Simulation summary

With PBEsol, we obtain for the (110) surface of Ga2BiSb (I-42d) a surface energy of 0.48 J/m2. Calculations on the (100) surface of GdInO3 (Pnma) with r2SCAN yield a surface energy of 1.32 J/m2. With r2SCAN+rVV10, we obtain for the (110) surface of Ga2SbP (I-42d) a surface energy of 0.82 J/m2. With r2SCAN+rVV10, we obtain for a (101̄1)-oriented Pb₉(ClO₄)₂F₁₆ surface (R3̄) a surface energy of 0.42 J/m2. Calculations on a (001)-oriented BaTiN₂ surface (P4/nmm) with r2SCAN+rVV10 yield a surface energy of 0.58 J/m2. Calculations on the (023) surface of YScSe3 (Cmcm) with r2SCAN yield a surface energy of 0.59 J/m2. With r2SCAN, we obtain for a (101̄0)-oriented ErNi₃Al₉ surface (R32) (no spin) a surface energy of 1.63 J/m2. With r2SCAN, we obtain for a (103)-oriented ScCu₂ surface (I4/mmm) a surface energy of 1.78 J/m2. Calculations on a (100)-oriented Nb₈Re surface (I4/mmm) with r2SCAN yield a surface energy of 2.55 J/m2. Calculations on a (210)-oriented TaMn₃ surface (Fm3̄m) with r2SCAN yield a surface energy of 2.10 J/m2. Calculations on a (0001)-oriented Mg₅Rh₂ surface (P6₃/mmc) with PBEsol yield a surface energy of 0.96 J/m2. Calculations on the (201) surface of NbSn (P213) with r2SCAN yield a surface energy of 1.39 J/m2. With r2SCAN, we obtain for the (20-1) surface of Be2Si2As3P (C2) a surface energy of 1.13 J/m2. With r2SCAN, we obtain for the (210) surface of NiPt2 (Pnma) a surface energy of 1.72 J/m2. Calculations on the (114) surface of ScTcSn4 (I4/mcm) with r2SCAN yield a surface energy of 1.02 J/m2. Calculations on a (001)-oriented Pb₃TiO₅ surface (P2₁) with r2SCAN yield a surface energy of 0.38 J/m2.